First-principles data

Compound	Case	Method	Remark	Result
Al(N(CH3)2)Cl2* → AlCl2* + N(CH3)2* on Al3Sc(111) (mixed Al/Sc termination)	-	r2SCAN+rVV10//rev-vdW-DF2	this method puts whole depositions too far uphill	surface reaction energy ΔE, each adsorbate in its own cell 0.40 eV
gaseous tetraethoxozirconium (Zr(OEt)4)	Zr atom (bonded to 4 O), gas phase, single molecule	r2SCAN on r2SCAN+rVV10 geometries	-	Bader effective charge of zirconium in the ground state 2.60 e; Zr Bader charge (core-hole state, incl. hole charge) 2.64 e
Cu on W's site in free-standing monolayer 2H-WS2	-	dielectric-dependent range-separated hybrid r2SCAN	-	favoured charge state q for E_F in the middle of the gap 0.00 e; most positive stable charge state 1 e; lower end of the range of stable charges -2 e
CH3CH adsorbed on Al-terminated γ-TiAl(110)	-	rev-vdW-DF2	this method missed its lab check	formation energy w.r.t. CH4(g) + H2(g) 1.27 eV
Cu_3 adsorbed on pristine β-Mo2N(001)	no chemical reaction with the support	RPBE	the same calculation in r2SCAN+rVV10 missed its lab check; a much lower form may have been missed	energy of the heaped or upright form less the flat-lying form 1.85 eV
gaseous TaCl4Br	name: bromotetrachlorotantalum	ωB97M-V without VV10//ωB97X-D3(BJ)	-	μ_tot 0.18 D
BI + I⁺ + 2e⁻ channel in the electron ionization of gas-phase BI2	-	r2SCAN-D4//ωB97X-D3(BJ)	not checked against measurements	thermodynamic threshold energy at 0 K 12.93 eV
non-crystalline SiOCN with 11 atom % H (represented by Si40O40N18C10H14)	one CO2 molecule, energetically preferred site in one glass model, centered 2.85 Å from the nearest atom of the unperturbed network, closest approach O–H at 2.18 Å	rev-vdW-DF2 on r2SCAN+rVV10 geometries	not checked against measurements; the glass is a bond-switching model; for the intact gas, which may also react with the glass	gas insertion energy E_ins (w.r.t. the free gas, negative for binding) -0.44 eV